surface reaction cyclo[CH<sub>2</sub>CH<sub>2</sub>CH<sub>2</sub>CH<sub>2</sub>CH](ads) → cyclo[CH<sub>2</sub>CH<sub>2</sub>CH<sub>2</sub>CHCH](ads) + H(ads) on Rh(111); rev-vdW-DF2 (remark: this method missed its lab check; the saddle is mainly another motion than the bond's breaking); transition-state energy relative to the adsorbed reactant 0.24 eV
a-InGaZnO<sub>4</sub> (6.9 OH/nm²), C atom (in C5HF6O2; bonded to 3 F and C; one of 2 alike) of reacted hexafluoroacetylacetone (enol) (split into C5HF6O2 (on Ga) and H (on O)), coverage 0.86 per nm²; HSE06 ΔSCF on r²SCAN+rVV10 geometries (remark: not checked against measurements; one small patch, and a learned potential made the glass; the surface is metastable, as it has a lower form; other products may be lower; less sure, as electrons probably drifted into a level that the hole pulls down); C 1s core-electron binding energy shift (ΔCEBE) relative to isolated Hhfac (C attached to 3 F and C, bonds to non-H atoms of 1.32, 1.34, 1.35 and 1.54 Å) -1.16 eV
amorphous In-Zn mixed oxide with a molar In-to-Zn ratio of 1:3, In atom (neighbours O at 2.06, 2.20, 2.20, 2.22 and 2.24 Å; nearest metal Zn at 3.39 Å; 5.4 Å from the defect) at an O vacancy (charge +1; the missing O was bonded to 1 In and 3 Zn; nearest metals In at 1.9 Å, Zn at 2.2 Å, Zn at 2.5 Å, Zn at 2.5 Å and In at 3.3 Å); HSE06 on r²SCAN geometries (remark: not checked against measurements; a learned potential made the glass; it may ionize in a larger cell; this method's Ga and In couplings were 30 to 70% too small in two measured radicals; the isotropic part lacks core polarization; this form is never the stable one in HSE06); isotropic ¹¹⁵In HFCC 91.0 MHz; smallest-magnitude principal value of the ¹¹⁵In hyperfine tensor 91.0 MHz; principal ¹¹⁵In hyperfine coupling constant of intermediate magnitude 91.0 MHz; principal value of A(¹¹⁵In) with the largest magnitude 92.0 MHz
non-crystalline In–Ga–Zn oxide with [In]:[Ga]:[Zn] = 1:3:2, Ga atom (bonded to 4 O; 2.67 Å from the defect) at an O vacancy holding two H (charge +2; as one H on metal and a hydroxyl; the missing O was bonded to 2 In and 1 Ga; nearest metals Ga at 1.9 Å, In at 2.1 Å, In at 2.2 Å, Ga at 3.2 Å and Ga at 3.2 Å); LAK on r²SCAN geometries (remark: such values missed their lab check; a learned potential made the glass); C_Q (e²qQ/h) of ⁷¹Ga 18.0 MHz
wurtzite Al<sub>0.67</sub>Sc<sub>0.33</sub>N containing 16.7 at.% boron relative to total cations, (0001) film at -2% biaxial strain, one quasi-random Al24Sc16B8N48 cell, uniform polarization reversal through the layered hexagonal structure; DFT-LDA (remark: not checked against measurements); ferroelectric switching barrier 266.3 meV per formula unit; end-point energy difference of the switching path (final minus initial) at fixed dopant arrangement 33.1 meV per formula unit
an isolated pair of neutral Ge atoms, lowest electronic state found, head-on collision, by centre-of-mass energy; scalar-relativistic r²SCAN (remark: not checked against measurements); minimum interatomic separation R<sub>min</sub> in a collision at 1000 eV 0.581 Å; minimum interatomic separation R<sub>min</sub> in a collision at 3000 eV 0.4047 Å
cubic ZnS (zinc sulphide) (No. 216), extrinsic Frank partial, Burgers vector 1/3⟨111⟩, line along ⟨110⟩, fault plane (111), lowest core structure found, dipole array with cores 19 Å apart; HSE06 on r²SCAN geometries (remark: this method missed its lab check); E<sub>HOMO</sub> − E<sub>VBM</sub>(bulk) over both dislocation cores, with bulk E<sub>g</sub> = 3.38 eV 1.00 eV; lowest unoccupied level relative to the bulk VBM (over both cores, bulk band gap 3.38 eV) 3.14 eV
Si<sub>0.5</sub>Ge<sub>0.5</sub>(100)-(2×1) at 1 ML H coverage (one H on each dimer atom), cell's unreacted Si-H bonds (1, held in place) around the step Si-H* + Hf(NMe2)4 → Si-Hf(NMe2)3* + HNMe2, 1.2 nm² cell; PBEsol Born charges (remark: not checked against measurements; one random arrangement of the alloy; rough, from few k-points); summed IR stretch intensity (before the step, E ⊥ surface) 13 km/mol